| compound | system | functional | remark | result |
|---|---|---|---|---|
| a-InGaZnO4 obtained at a quenching rate of 3 K ps⁻¹ | In atom (with a share of the trapped electrons; neighbours O at 2.18, 2.19, 2.30, 2.30 and 2.32 Å; nearest metal Ga at 3.15 Å; 3.68 Å from the defect) at interstitial H (charge -1; as a hydroxyl; nearest metals Ga at 2.4 Å, In at 2.5 Å, In at 2.8 Å, In at 3.2 Å and Zn at 3.3 Å) | LAK on r²SCAN geometries | such values missed their lab check, which had only other elements; a learned potential made the glass; it may ionize in a larger cell; metals trap two of the electrons, and in HSE06 such forms are almost never as stable as charge +1; includes a lasting rearrangement of the glass | ¹¹⁵In NQCC (C_Q) 103 MHz; asymmetry η_Q of the quadrupole coupling tensor 0.25 |
| amorphous SiO2 with 4.1 OH per 100 Å² of surface | reaction [C4H9O3P]H* + MoO2Cl2 → [C4H9O3P]MoO2Cl* + HCl at a full inhibitor layer of butylphosphonic acid (bound by BuPO3H2 + OH* → PC4H10O3* + H2O; 3.4 per nm²), 1.45 nm² surface unit cell | rev-vdW-DF2//r²SCAN+rVV10 | not checked against measurements; one patch of a glass that a learned potential made; the slab has a lower form | E_TS relative to the separated reactants -0.17 eV; E_a from the adsorbed state 0.49 eV |